| Formula | Symmetry | Case | Method | Remark | Result |
|---|---|---|---|---|---|
| triclinic Rb<sub>4</sub>Re<sub>2</sub>O<sub>9</sub> | No. 1 | - | r²SCAN | - | theoretical smallest direct gap 2.87 eV |
| rhombohedral Tb<sub>3</sub>O<sub>4</sub>F | No. 166 | - | r²SCAN | - | D<sub>calc</sub> 8.59 g/cc |
| Ru3Sn4Sb3 | Im-3m | - | r²SCAN | - | D<sub>calc</sub> 9.16 g/cc; decomposition energy (negative if stable) 14 meV atom⁻¹; cohesive energy 4.15 eV atom⁻¹; density of states at the Fermi energy 0.04 per eV per atom |
| Cu3TaTe4 | P-43m | (100) surface, another cut | r²SCAN | may be polar | γ<sub>surf</sub> 0.53 J m⁻² |
| triclinic ZrTiNb<sub>2</sub>O<sub>6</sub>N<sub>2</sub> | No. 2 | - | r²SCAN | - | D<sub>calc</sub> 4.64 g/cc; decomposition energy (negative if stable) 69 meV atom⁻¹; cohesive energy 6.85 eV atom⁻¹ |
| NbI4 | Cmc21 | - | r2SCAN+D4 | - | net magnetic moment μ 0.00 μB per atom |
| rhombohedral Zr<sub>2</sub>Te<sub>3</sub> | No. 148 | - | r2SCAN+rVV10 | - | formation energy from the elements -1.08 eV atom⁻¹ |
| SmHgW2O8 | P-1 | (10-2) surface | r2SCAN+rVV10 | - | γ<sub>surf</sub> 0.59 J m⁻² |
| Co2GaAs | Pmm2 | compare: mixture | PBEsol | - | GGA-PBEsol atomic volume 13.43 Å³ per atom; formation energy calculated with the PBEsol functional -0.291 eV atom⁻¹ |
| orthorhombic Li<sub>2</sub>SiS<sub>3</sub> | No. 44 | - | HSE06 | - | cell volume per atom 19.2 Å³ per atom |
| Sr2LaMgIr | P4/mmm | - | r²SCAN | - | intermediate-to-maximum principal plasma frequency ratio 1; integrated solar absorptance A<sub>sol</sub> of an optically flat surface 44 %; visible light transmission (VLT) at 10 nm film thickness 35 %; −ε′/ε″ (633 nm) 0.11; power reflection coefficient at 633 nm 56 %; difference in reflectivity between polarization directions at a wavelength of 633 nm 15 points |
| orthorhombic Hg<sub>2</sub>ZnTe<sub>2</sub>Se | No. 44 | - | HSE06 with spin-orbit coupling | - | direct–fundamental bandgap difference ΔE<sub>g</sub> in HSE06 with SOC 0.00 eV |